crystal	space group	case	observed	functional	remark	result
orthorhombic MnCoB2	Pmn2_1	-	-	PET-OMat-S (machine-learned potential)	-	lowest optical phonon at the zone centre (negative if imaginary) 200.6 cm⁻¹
Sr2HfTiO6	Amm2	-	-	SevenNet-0 (machine-learned potential)	-	lowest optical phonon at the zone centre (negative if imaginary) 69.04 cm⁻¹
orthorhombic MnFe3	Cmmm	-	-	PBEsol	doubtful	lowest optical phonon at the zone centre (negative if imaginary) 123.7 cm⁻¹
L10 PtPd	P4/mmm	-1% biaxial strain in the (001) plane	-	vdW-DF-C09	-	lowest optical phonon at the zone centre (negative if imaginary) 145.3 cm⁻¹
perovskite lanthanum scandium oxide	-	+4.5% uniaxial strain along [100]	-	PBEsol	-	lowest optical phonon at the zone centre (negative if imaginary) 86.35 cm⁻¹
rhombohedral CdCl2 (cadmium dichloride)	R-3m	+4.5% shear strain between [1-100] and [0001]	-	PBEsol+D3(BJ)	-	lowest optical phonon at the zone centre (negative if imaginary) 132.9 cm⁻¹
trigonal CdZnSeTe	P3m1	+1.6% uniaxial strain along [11-20]	-	PET-OMAD-S (machine-learned potential)	-	lowest optical phonon at the zone centre (negative if imaginary) 35.76 cm⁻¹
CaPbF4	R-3m	-2% biaxial strain in the (0001) plane	-	PBEsol	-	lowest optical phonon at the zone centre (negative if imaginary) 89.84 cm⁻¹; mean electronic relative permittivity 2.918; long-wavelength refractive index (mean over directions) 1.708; birefringence (extraordinary less ordinary index) -0.018
orthorhombic TaWN2	Pmm2	+3% biaxial strain in the (010) plane	-	vdW-DF2	-	lowest optical phonon at the zone centre (negative if imaginary) 76.47 cm⁻¹
trigonal HfZrS3Se	P3m1	+2% uniaxial strain along [0001]	-	r²SCAN+rVV10	-	lowest optical phonon at the zone centre (negative if imaginary) 21.35 cm⁻¹
Li2RhAl	F-43m	-	-	PET-MAD-S 1.6 (machine-learned potential)	-	lowest optical phonon at the zone centre (negative if imaginary) 230.2 cm⁻¹
tetragonal ordered Mg0.5Zn0.5O	I4_1/amd	+1% uniaxial strain along [100], other dimensions held	-	PBEsol	-	lowest optical phonon at the zone centre (negative if imaginary) 152.1 cm⁻¹; mean electronic relative permittivity 4.214; long-wavelength refractive index (mean over directions) 2.053
tetragonal NaCa2Sb3O10	P4/mmm	-	-	MACE-MPA-0 (machine-learned potential)	-	lowest optical phonon at the zone centre (negative if imaginary) -103.3 cm⁻¹
hexagonal BP (boron monophosphide)	P6_3/mmc	-	-	rVV10	doubtful	lowest optical phonon at the zone centre (negative if imaginary) 39.99 cm⁻¹
trigonal CuAl5	P-3m1	-4.5% uniaxial strain along [0001], other dimensions held	-	r2SCAN	-	lowest optical phonon at the zone centre (negative if imaginary) 37.09 cm⁻¹
monoclinic TiNb2TaC4	P2/m	+3.6% uniaxial strain along [010], other dimensions held	-	r2SCAN	-	lowest optical phonon at the zone centre (negative if imaginary) 102.2 cm⁻¹
Zn2Cl3Br	P3m1	-	-	PET-MAD-S 1.6+D3(BJ) (machine-learned potential)	-	lowest optical phonon at the zone centre (negative if imaginary) 24.86 cm⁻¹
trigonal ScIn3O6	P-3m1	-	-	SevenNet-0+D3(BJ) (machine-learned potential)	-	lowest optical phonon at the zone centre (negative if imaginary) -65.15 cm⁻¹
trigonal Sn3STe2	P-3m1	-	-	PBE	-	lowest optical phonon at the zone centre (negative if imaginary) -63.53 cm⁻¹
orthorhombic GaAl2Sb3	Imm2	-	-	PET-OMat-S (machine-learned potential)	-	lowest optical phonon at the zone centre (negative if imaginary) 62.13 cm⁻¹
hexagonal ordered In0.5Al0.5N	P-6m2	-	-	r2SCAN	-	lowest optical phonon at the zone centre (negative if imaginary) -341.8 cm⁻¹
CdI2-type nickel ditelluride	-	-	-	LDA	-	lowest optical phonon at the zone centre (negative if imaginary) 87.77 cm⁻¹
scheelite-type KO4I	-	-	refractive index = 1.6205 (tetragonal, at 589 nm)	PBE	-	lowest optical phonon at the zone centre (negative if imaginary) 60.55 cm⁻¹; mean electronic relative permittivity 2.664; long-wavelength refractive index (mean over directions) 1.632; birefringence (extraordinary less ordinary index) 0.035
Cd2SeTe	R3m	-	-	SevenNet-l3i5 (machine-learned potential)	-	lowest optical phonon at the zone centre (negative if imaginary) 29.38 cm⁻¹